First-principles data

| formula | system | functional | remark | result |
|---|---|---|---|---|
| gas-phase dissociative ionization e⁻ + Ni(CO)3(PMe3) → Ni(CO)3⁺ + PMe3 + 2 e⁻ | - | B2GP-PLYP-D3(BJ)//ωB97X-D3(BJ) | not checked against measurements; the double hybrid and the other functionals disagree | Eth (thermochemical, 0 K) 11.60 eV |
| 4H-SiC | complex of B replacing Si and a C antisite on the Si site, 4H polytype, charge +1, C1 symmetry, local vibrational mode: the 3rd highest of 5 found about its light atoms, mostly of atoms other than the defect's C and B, in a phonon gap | r2SCAN meta-GGA | the structure may be metastable in r2SCAN; the structure changed as it relaxed; further local modes may be missing | modal kinetic energy fraction (one C at 1.85 Å from the defect C) 0.36; modal kinetic energy fraction (one C at 1.62 Å from the defect C) 0.11; kinetic energy fraction of the mode localized on the larger contributor of the 2 C neighbors at 1.63 Å from the defect B 0.07; modal kinetic energy fraction (one C at 1.64 Å from the defect C) 0.06; mode KE fraction on one C at 1.63 Å from defect B (lower of 2 values) 0.04; modal kinetic energy fraction (one C at 1.50 Å from the defect C) 0.03 |